First-principles data

crystal & symmetry & system & functional & quadrupole coupling eQVzz/h of ²⁷Al [MHz] & field-gradient asymmetry η & net spin on the atom (in its Voronoi cell) [electrons] & net s spin on the atom (in its PAW sphere) [electrons] & net p spin on the atom (in its PAW sphere) [electrons] \\
\hline
wurtzite AlN & P63mc & Hf on Al's site next to a vacancy of N, charge -1, spin 1/2, about C1 symmetry, nucleus: Al with 4 N at 1.87 to 1.90 Å, 3.32 Å from the atom with the most spin & HSE & 1.85 & 0.57 & 0.002 & 0.001 & 0.001 \\